Calculated properties

formula & space group & case & functional & remark & result \\
\hline
Cd3In2SiO8 & Cm, No. 8 & - & PBE & - & mean distance from Cd to its 4 nearest neighbours 2.221 Å \\
Ba2Mg3HfZrCo2 & Pm, No. 6 & - & PET-OMat-S (machine-learned potential) & - & bulk modulus 38 GPa \\
wurtzite AgBr(11-20) surface & - & film 4.4 angstroms in thickness & LDA & - & surface energy 0.22 J/m2 \\
B2 AlRu & Pm-3m & Nb substituting for Al, 12.5% Nb & PBE & doubtful & density of states within about 0.4 eV of the Fermi level 0.639 states/eV per atom \\